{"formula": "Al3BN4", "sg": "#215", "case": "+1% (110) biaxial strain", "xc": "r²SCAN+D4", "V/N [Å³/atom]": 9.3}
{"formula": "OsHI6", "sg": "#12", "case": "under 2 GPa pressure", "xc": "optB88-vdW", "V/N [Å³/atom]": 29.7}
{"formula": "Sr2PtZn intermetallic", "sg": "#123", "xc": "hybrid DFT (HSE06)", "theoretical band-gap energy [eV]": 0.00}
{"formula": "niobium nickel silicide NbNiSi", "sg": "#139", "xc": "DFT (r2SCAN)", "D_calc [g cm⁻³]": 7.385, "mean nearest-neighbour (NN) spacing [angstrom]": 2.427, "cell parameter a [angstrom]": 3.563, "cell parameter along the c axis [angstrom]": 12.73, "mean bond length between the Nb site and its 9 nearest neighbours [angstrom]": 2.725}
{"formula": "tin lead gold bromide SnPbAuBr7", "sg": "#1", "xc": "PET-MAD-S 1.6 (machine-learned potential)", "arithmetic mean of the Voigt and Reuss shear moduli [GPa]": 7.92, "Young's modulus E in the Hill approximation [GPa]": 20.01, "Poisson's ratio νH in the Hill approximation": 0.264, "vL (polycrystal) [km s⁻¹]": 2.103, "isotropic aggregate VS [km s⁻¹]": 1.192, "Debye characteristic temperature from elastic data [K]": 124.0}
{"formula": "SbB3N4", "sg": "P-4m2", "xc": "RPA@r²SCAN", "E_f [eV per atom]": -0.35}
{"formula": "TiW2Si2C5", "sg": "#160", "case": "+1% [0001] uniaxial strain", "xc": "PET-MAD-S 1.6 (machine-learned potential)", "V/N [Å³/atom]": 11.8}
{"formula": "Ca2La4CoNi3 intermetallic", "sg": "#8", "xc": "HSE12s", "density of states within about 0.2 eV of the Fermi energy [states/eV per atom]": 0.736}
{"formula": "Sr2Cu3Ge", "sg": "R-3m", "xc": "HISS", "theoretical band-gap energy [eV]": 0.00}
{"formula": "CaAg5", "sg": "F-43m", "xc": "DFT (r2SCAN)", "D_calc [g cm⁻³]": 8.061, "mean nearest-neighbour (NN) spacing [angstrom]": 2.916, "cell parameter a [angstrom]": 7.816, "average nearest-neighbor distance around Ag (CN = 6) [angstrom]": 2.858}
{"formula": "FeLuNO", "sg": "#123", "xc": "PBEsol+DMFT", "theoretical band-gap energy [eV]": 1.33}
{"formula": "Sc3InN4", "sg": "Cmmm", "xc": "DFT (LDA)", "V/N [Å³/atom]": 11.3}